crystal; space group; system; functional; remark; result
Ti2Co2Cu; Immm; on the lattice of Ti2Co2Al; PET-OMat-S (machine-learned potential); -; lowest q = 0 optical phonon frequency ν_opt (minus sign if imaginary) 96.32 cm^-1
NaBC; P6_3/mmc, hexagonal; -; PBEsol; -; lowest q = 0 optical phonon frequency ν_opt (minus sign if imaginary) 155.1 cm^-1
Sr2Au; Pnnm, orthorhombic; +1.2% biaxial strain in the (010) plane; PET-MAD-S 1.6 (machine-learned potential); -; lowest q = 0 optical phonon frequency ν_opt (minus sign if imaginary) 31.19 cm^-1
VPd7; I4/mmm, tetragonal; +1% uniaxial strain along [110]; MEAM (force field); -; lowest q = 0 optical phonon frequency ν_opt (minus sign if imaginary) 100.9 cm^-1
MgPt2Ni; Cmmm, orthorhombic; +2.25% shear strain between [010] and [100]; MACE-MPA-0 (machine-learned potential); -; lowest q = 0 optical phonon frequency ν_opt (minus sign if imaginary) 60.13 cm^-1
TiSiC2; R3m, rhombohedral; at 3 GPa; PBEsol; -; "lowest q = 0 optical phonon frequency ν_opt (minus sign if imaginary) 161.8 cm^-1; isotropic average of the lattice thermal conductivity tensor at 300 K 107.2 W/(m K); basal-plane (⊥ c) lattice thermal conductivity at T = 300 K 131.7 W/(m K); κ_ph ∥ c at 300 K 58.19 W/(m K); mean phonon thermal conductivity κ_ph at 300 K, excluding phonon-isotope scattering 118.9 W/(m K)"
SnGeSi6; P-42m, tetragonal; -; PET-OMAD-S (machine-learned potential); -; lowest q = 0 optical phonon frequency ν_opt (minus sign if imaginary) 72.19 cm^-1
CaMgSn2O6; Imm2, orthorhombic; -; r²SCAN; -; "lowest q = 0 optical phonon frequency ν_opt (minus sign if imaginary) 78.74 cm^-1; average high-frequency dielectric constant 3.862; zero-frequency electronic refractive index (directional average) 1.965"
Rh2O3(II)-type In2O3; -; -; PBEsol; -; lowest q = 0 optical phonon frequency ν_opt (minus sign if imaginary) 92.23 cm^-1
Ti3Pt4; I4/mmm; -; r²SCAN; -; lowest q = 0 optical phonon frequency ν_opt (minus sign if imaginary) 62.83 cm^-1
In2GeTe; I-42d; +1.6% biaxial strain in the (001) plane, other dimensions held; SG4; -; lowest q = 0 optical phonon frequency ν_opt (minus sign if imaginary) 37.18 cm^-1
InAl4Sb5; I-4m2, tetragonal; -; HSE06; -; lowest q = 0 optical phonon frequency ν_opt (minus sign if imaginary) 44.19 cm^-1
NaCu2VSe4; P-42m, tetragonal; -; PET-MAD-S 1.6 (machine-learned potential); -; lowest q = 0 optical phonon frequency ν_opt (minus sign if imaginary) 58.48 cm^-1
MgNi2In; P6_3/mmc, hexagonal; -; PBEsol; -; "lowest q = 0 optical phonon frequency ν_opt (minus sign if imaginary) 88.45 cm^-1; basal-plane resistivity due to electron-phonon scattering at 300 K 11.52 uOhm cm; phonon-induced electrical resistivity in the c direction at 300 K 10.03 uOhm cm; electron-phonon coupling parameter 0.334; electronic mean free path at T = 300 K 9.404 nm"
Zr3C; R-3c; -; MACE-MPA-0 (machine-learned potential); -; lowest q = 0 optical phonon frequency ν_opt (minus sign if imaginary) 83.46 cm^-1
SnSi3; Pmmn, orthorhombic; -2.25% biaxial strain in the (010) plane, other dimensions held; PBEsol; -; lowest q = 0 optical phonon frequency ν_opt (minus sign if imaginary) 65.13 cm^-1
Mn2As2O7; C2/m, monoclinic; -; PET-OMat-S (machine-learned potential); not the ground state; lowest q = 0 optical phonon frequency ν_opt (minus sign if imaginary) -112.1 cm^-1
ReCu4In; F-43m, cubic; on the lattice of MnCu4In; PET-OMat-S (machine-learned potential); -; lowest q = 0 optical phonon frequency ν_opt (minus sign if imaginary) 64.80 cm^-1
YScAl2O6; R-3, rhombohedral; -; r²SCAN; -; "lowest q = 0 optical phonon frequency ν_opt (minus sign if imaginary) 101.3 cm^-1; average high-frequency dielectric constant 3.501; zero-frequency electronic refractive index (directional average) 1.871; linear birefringence (e-ray index minus o-ray index) 0.015"
In2Al2AsSb3; P-4m2; -; rev-vdW-DF2; -; lowest q = 0 optical phonon frequency ν_opt (minus sign if imaginary) 43.60 cm^-1
LiHfRhPb; F-43m, cubic; -; PBEsol; -; "lowest q = 0 optical phonon frequency ν_opt (minus sign if imaginary) 130.8 cm^-1; average high-frequency dielectric constant 19.11; isotropic average of the lattice thermal conductivity tensor at 300 K 7.948 W/(m K); mean phonon thermal conductivity κ_ph at 300 K, excluding phonon-isotope scattering 8.022 W/(m K); zero-frequency electronic refractive index (directional average) 4.372; linear birefringence (e-ray index minus o-ray index) 0.000"
In4Al3P6Sb; Cm, monoclinic; -; r²SCAN; -; "lowest q = 0 optical phonon frequency ν_opt (minus sign if imaginary) 55.64 cm^-1; average high-frequency dielectric constant 9.122; zero-frequency electronic refractive index (directional average) 3.020"
CuHg2BS4; I-4, tetragonal; +1.5% uniaxial strain along [100], other dimensions held; r²SCAN; -; lowest q = 0 optical phonon frequency ν_opt (minus sign if imaginary) 35.03 cm^-1
Y2Ni2Cu; Immm, orthorhombic; -; HSEsol; -; lowest q = 0 optical phonon frequency ν_opt (minus sign if imaginary) 114.3 cm^-1